isolated H adatom on single-layer MoS$_2$
functional: HSE06//r2SCAN+rVV10
remark: the same calculation in r2SCAN+rVV10 missed its lab check on barriers
adatom migration barrier for hopping in the most favorable direction: 0.533 eV

single Cu adatom on Cu(100) with the in-plane lattice compressed by 1.5% in both directions
functional: RPBE
remark: not checked against measurements
adatom migration barrier for hopping in the most favorable direction: 0.477 eV
adatom–surface atom exchange barrier, E$_{ex}$: 0.897 eV

lone Ru adatom on 1.5% biaxially compressed W(110)
functional: r2SCAN+rVV10
remark: not checked against measurements
adatom migration barrier for hopping in the most favorable direction: 0.893 eV

Mo/1T-SnS$_2$ monolayer (single adatom)
functional: r2SCAN+rVV10
remark: this method missed its lab check on barriers; may depend on the cell and k-mesh; assumes that the spin changes freely along the path; functionals disagree on its spin
adatom migration barrier for hopping in the most favorable direction: 1.974 eV